First-principles data

When Zr2V3W4Mo in Cmm2 is calculated with DFT (PBEsol), the near-Fermi-level density of states (DOS, window half-width ≈ 0.2 eV) is 0.968 states/eV per atom.
When InSbO2 in R-3m (in the InNbO2 lattice) is calculated with DFT (PBE) (remark: doubtful), the near-Fermi-level density of states (DOS, window half-width ≈ 0.2 eV) is 0.309 states/eV per atom and the mean Fermi velocity ⟨vF⟩ is 3.365 10⁵ m/s.
We ran DFT (PBEsol) on RuNi2Cu in R3m (on the lattice of CoNi2Cu) and found that its near-Fermi-level density of states (DOS, window half-width ≈ 0.2 eV) is 1.240 states/eV per atom, its mean Fermi velocity ⟨vF⟩ is 2.610 10⁵ m/s, its electron spin polarization in an energy window around EF is -6.64 %, its largest on-site spin moment is 0.137 μ_B, its isotropically averaged Drude plasma energy is 5.764 eV and its basal-plane Drude plasma energy ħω_p is 6.590 eV.
When Ta2TiCN2 in Pm is calculated with WC, the near-Fermi-level density of states (DOS, window half-width ≈ 0.2 eV) is 0.396 states/eV per atom.
We ran GFN1-xTB (tight binding) on GeSi7 in R3 and found that its near-Fermi-level density of states (DOS, window half-width ≈ 0.2 eV) is 0.115 states/eV per atom.
We ran DFT (PBE) on GaAlNAs in Pmm2 and found that its near-Fermi-level density of states (DOS, window half-width ≈ 0.2 eV) is 0.163 states/eV per atom and its mean Fermi velocity ⟨vF⟩ is 4.743 10⁵ m/s.
When NbSi in Cmmm is calculated with DFT-LDA, the near-Fermi-level density of states (DOS, window half-width ≈ 0.2 eV) is 0.516 states/eV per atom.
When WMoAgAl5 in P4/mmm (+1.2% (100) biaxial strain) is calculated with DFT-LDA, the near-Fermi-level density of states (DOS, window half-width ≈ 0.2 eV) is 0.193 states/eV per atom, the elastic strain energy is 2.997 meV atom⁻¹ and the ⟨σ∥⟩ (tension positive) is 2.641 GPa.
We ran revTPSS on Mo2GaC MAX phase in P63/mmc and found that its near-Fermi-level density of states (DOS, window half-width ≈ 0.2 eV) is 0.551 states/eV per atom.
When Ni2Si in Fm-3m is calculated with DFT (PBEsol), the near-Fermi-level density of states (DOS, window half-width ≈ 0.2 eV) is 0.713 states/eV per atom and the mean Fermi velocity ⟨vF⟩ is 4.319 10⁵ m/s.
We ran DFT (PBEsol) on Si2GeC in P-4m2 (ε_[110] = +1.6%, uniaxial) and found that its near-Fermi-level density of states (DOS, window half-width ≈ 0.2 eV) is 0.208 states/eV per atom and its mean Fermi velocity ⟨vF⟩ is 4.987 10⁵ m/s.
When InBi in P4/nmm is calculated with DFT (PBEsol), the near-Fermi-level density of states (DOS, window half-width ≈ 0.2 eV) is 0.266 states/eV per atom.